rock-salt ZrN (space group Fm-3m), Pt on Zr's site | DFT-PBEsol (remark: not checked against measurements) | relaxation volume: 4.2 Å³ | slope of the formation energy with tensile biaxial strain in the (001) plane (minimum over orientations): -138 meV/% | slope of the formation energy with tensile biaxial strain in the (001) plane (maximum over orientations): -102 meV/% | slope of the formation energy with tensile strain under uniaxial stress along [100] (minimum over orientations): -58 meV/% | slope of the formation energy with tensile strain under uniaxial stress along [100] (maximum over orientations): -28 meV/%
zincblende GaAs (space group F-43m), complex of a missing arsenic atom and a selenium-on-arsenic substitution, minimum-energy geometry along the jump path | DFT-HSE06 (remark: a rival form or path lies close; the same calculation in r2SCAN missed its lab check) | relaxation volume (charge -2, Fermi level at the valence band top): -6.0 Å³ | relaxation volume (charge -2, Fermi level at the conduction band bottom): -43.5 Å³
monoclinic HfO2, complex of the copper interstitial and an yttrium-on-hafnium substitution, ground-state configuration in each charge state | DFT-r2SCAN (remark: not checked against measurements) | relaxation volume (charge +2, Fermi level at the valence band top): 14.0 Å³ | relaxation volume (charge +2, Fermi level at the conduction band bottom): 15.7 Å³ | slope of the formation energy with tensile biaxial strain in the (001) plane (charge +2, Fermi level at the valence band top): -267 meV/% | slope of the formation energy with tensile strain under uniaxial stress along [100] (charge +2, Fermi level at the valence band top): -108 meV/%
wurtzite AlN (space group P63mc), complex of a calcium-on-aluminum substitution and a beryllium-on-aluminum substitution, ground-state configuration in each charge state | DD-r²SCAN (remark: not checked against measurements) | relaxation volume (charge 0): 6.1 Å³ | slope of the formation energy with tensile biaxial strain in the (001) plane (charge 0): -104 meV/% | slope of the formation energy with tensile strain under uniaxial stress along [100] (charge 0, minimum over orientations): -113 meV/% | slope of the formation energy with tensile strain under uniaxial stress along [100] (charge 0, maximum over orientations): 62 meV/%
cubic Sc2O3, complex of a missing scandium atom and a hafnium-on-scandium substitution, minimum-energy geometry along the jump path | DFT-r2SCAN (remark: not checked against measurements) | relaxation volume (charge -2, Fermi level at the valence band top): 8.0 Å³ | relaxation volume (charge -2, Fermi level at the conduction band bottom): 5.3 Å³
hexagonal GaN, complex of a calcium-on-gallium substitution and a calcium-on-gallium substitution, ground-state configuration in each charge state | DFT-HSE06 (remark: not checked against measurements) | relaxation volume (charge -1, Fermi level at the valence band top): 22.3 Å³ | relaxation volume (charge -1, Fermi level at the conduction band bottom): 16.2 Å³ | slope of the formation energy with tensile biaxial strain in the (001) plane (charge -1, Fermi level at the valence band top): -504 meV/% | slope of the formation energy with tensile strain under uniaxial stress along [100] (charge -1, Fermi level at the valence band top, minimum over orientations): -174 meV/% | slope of the formation energy with tensile strain under uniaxial stress along [100] (charge -1, Fermi level at the valence band top, maximum over orientations): -170 meV/%
Ni2Si (space group Pnma), complex of a missing silicon atom and the oxygen interstitial | DFT-r2SCAN | relaxation volume (192-site supercell): 2.2 Å³ | distance from the defect atom to the nearest Si atom: 1.69 Å | distance from the O defect atom to the center of the vacant site: 1.66 Å | Bader charge of the O defect atom: -1.40 e
zincblende AlAs (space group F-43m), beryllium-on-aluminum substitution, ground-state configuration in each charge state | DFT-HSE06 (remark: not checked against measurements) | relaxation volume (charge -1, Fermi level at the valence band top): -11.1 Å³ | relaxation volume (charge -1, Fermi level at the conduction band bottom): -7.7 Å³ | slope of the formation energy with tensile biaxial strain in the (001) plane (charge -1, Fermi level at the valence band top): 55 meV/% | slope of the formation energy with tensile strain under uniaxial stress along [110] (charge -1, Fermi level at the valence band top): 27 meV/%
Ge-I, rhodium substitutional, ground-state configuration in each charge state | DD-r²SCAN | relaxation volume (charge 0): -3.7 Å³ | slope of the formation energy with tensile biaxial strain in the (001) plane (charge 0, minimum over orientations): -13 meV/% | slope of the formation energy with tensile biaxial strain in the (001) plane (charge 0, maximum over orientations): 40 meV/% | slope of the formation energy with tensile strain under uniaxial stress along [110] (charge 0, minimum over orientations): -50 meV/% | slope of the formation energy with tensile strain under uniaxial stress along [110] (charge 0, maximum over orientations): 37 meV/%
C (space group Fd-3m), iron substitutional, ground-state configuration in each charge state | DFT-r2SCAN | relaxation volume (charge -1, Fermi level at the valence band top): 8.7 Å³ | relaxation volume (charge -1, Fermi level at the conduction band bottom): 7.9 Å³ | slope of the formation energy with tensile biaxial strain in the (001) plane (charge -1, Fermi level at the valence band top): -437 meV/% | slope of the formation energy with tensile strain under uniaxial stress along [110] (charge -1, Fermi level at the valence band top, minimum over orientations): -251 meV/% | slope of the formation energy with tensile strain under uniaxial stress along [110] (charge -1, Fermi level at the valence band top, maximum over orientations): -181 meV/%
low quartz (SiO2), complex of the sodium interstitial and a zirconium-on-silicon substitution, ground-state configuration in each charge state | DFT-r2SCAN (remark: not checked against measurements) | relaxation volume (charge +1, Fermi level at the valence band top): 36.5 Å³ | relaxation volume (charge +1, Fermi level at the conduction band bottom): 51.4 Å³ | slope of the formation energy with tensile biaxial strain in the (001) plane (charge +1, Fermi level at the valence band top): -185 meV/% | slope of the formation energy with tensile strain under uniaxial stress along [100] (charge +1, Fermi level at the valence band top, minimum over orientations): -144 meV/% | slope of the formation energy with tensile strain under uniaxial stress along [100] (charge +1, Fermi level at the valence band top, maximum over orientations): -14 meV/%
monoclinic Ga2O3, complex of a sulfur-on-oxygen substitution and a beryllium-on-gallium substitution, ground-state configuration in each charge state | DFT-HSE06 (remark: not checked against measurements) | relaxation volume (charge -1, Fermi level at the valence band top): 2.7 Å³ | relaxation volume (charge -1, Fermi level at the conduction band bottom): -4.7 Å³ | slope of the formation energy with tensile biaxial strain in the (001) plane (charge -1, Fermi level at the valence band top): 62 meV/% | slope of the formation energy with tensile strain under uniaxial stress along [100] (charge -1, Fermi level at the valence band top): 34 meV/%
θ-Al2O3, argon interstitial, minimum-energy geometry along the jump path | DFT-PBEsol (remark: not checked against measurements) | relaxation volume (charge 0): 18.6 Å³
cubic InP (space group F-43m), gold interstitial, minimum-energy geometry along the jump path | DFT-r2SCAN (remark: a rival form or path lies close; this method missed its lab check) | relaxation volume (charge +1, Fermi level at the valence band top): 19.4 Å³ | relaxation volume (charge +1, Fermi level at the conduction band bottom): 33.1 Å³
monoclinic ZrO2 (space group P21/c), Ti on Zr's site next to interstitial F, in its lowest form at each charge | DD-r²SCAN (remark: not checked against measurements) | relaxation volume (charge -2, Fermi level at the valence band top): 1.5 Å³ | relaxation volume (charge -2, Fermi level at the conduction band bottom): 0.9 Å³
Al3Ir (space group P63/mmc), rearranged defect that started as C on the Al site, initially on the 4f Al site | DFT-r2SCAN (remark: the lattice has imaginary phonons in one or more functionals; a host atom left its site as it relaxed; may depend on the cell's size; another form has nearly the same energy) | relaxation volume (192-site supercell): 5.9 Å³ | distance from the defect atom to the nearest Al atom: 1.97 Å | distance from the C defect atom to the center of the site where it began: 1.90 Å
c-BN, vanadium interstitial, minimum-energy geometry along the jump path | DFT-r2SCAN (remark: a rival form or path lies close; not checked against measurements) | relaxation volume (charge +2, Fermi level at the valence band top): 19.2 Å³ | relaxation volume (charge +2, Fermi level at the conduction band bottom): 20.3 Å³
4H-SiC, complex of a titanium-on-silicon substitution and carbon on the silicon site, ground-state configuration in each charge state | DFT-HSE06 (remark: not checked against measurements) | relaxation volume (charge -1, Fermi level at the valence band top): -3.2 Å³ | relaxation volume (charge -1, Fermi level at the conduction band bottom): -3.5 Å³ | slope of the formation energy with tensile biaxial strain in the (001) plane (charge -1, Fermi level at the valence band top): 50 meV/% | slope of the formation energy with tensile strain under uniaxial stress along [100] (charge -1, Fermi level at the valence band top, minimum over orientations): -26 meV/% | slope of the formation energy with tensile strain under uniaxial stress along [100] (charge -1, Fermi level at the valence band top, maximum over orientations): 44 meV/%
wurtzite BeO (space group P63mc), palladium interstitial, minimum-energy geometry along the jump path | DFT-PBEsol (remark: not checked against measurements) | relaxation volume (charge 0): 22.5 Å³
Cu2Al3 (space group P-3m1), complex of a missing aluminum atom and the oxygen interstitial, V_Al at Wyckoff 2d | DFT-r2SCAN (remark: only metastable, as the same atoms are lower as a pair) | relaxation volume (180-site supercell): 1.8 Å³ | distance from the defect atom to the nearest Al atom: 1.85 Å | distance from the O defect atom to the center of the vacant site: 2.08 Å | Bader charge of the O defect atom: -1.76 e
Au (space group Fm-3m), substitutional Be on the Au site at the (111) intrinsic stacking fault | r²SCAN (VASP) | relaxation volume (far from the fault): -3.8 Å³
periclase (MgO), complex of a missing magnesium atom and a titanium-on-magnesium substitution, ground-state configuration in each charge state | DFT-r2SCAN (remark: not checked against measurements) | relaxation volume (charge 0): 0.8 Å³ | slope of the formation energy with tensile biaxial strain in the (001) plane (charge 0, minimum over orientations): -23 meV/% | slope of the formation energy with tensile biaxial strain in the (001) plane (charge 0, maximum over orientations): 9 meV/% | slope of the formation energy with tensile strain under uniaxial stress along [110] (charge 0, minimum over orientations): -11 meV/% | slope of the formation energy with tensile strain under uniaxial stress along [110] (charge 0, maximum over orientations): 12 meV/%
hexagonal La2O3 (space group P-3m1), interstitial Ca, in the lowest form on its migration path | DFT-HSE06 (remark: not checked against measurements) | relaxation volume (charge +2, Fermi level at the valence band top): 15.9 Å³ | relaxation volume (charge +2, Fermi level at the conduction band bottom): 17.5 Å³
WC (space group P-6m2), interstitial bromine diffusion, Br displacing C from its lattice site at rest, top saddle point for migration within (001), 3 C + 6 W neighbours, C host atoms off their ideal sites | DFT-r2SCAN (remark: rough, from a coarse k-mesh) | relaxation volume: 21.7 Å³